{"compound": "tetragonal SrTiO3", "space_group": "I4/mcm", "system": "vacancy of Sr next to interstitial H, charge 0, spin 1/2, about C1 symmetry, nucleus: Sr with 12 O at 2.56 to 2.93 Å, 2.93 Å from the atom with the most spin", "method": "HSE06", "remark": "this charge is never the stable one; some of the distortion may be the host's own; the isotropic part lacks core polarization", "isotropic ⁸⁷Sr hyperfine coupling a [MHz]": 3.85, "axial ⁸⁷Sr hyperfine coupling b (A∥ = a + 2b) [MHz]": -0.19}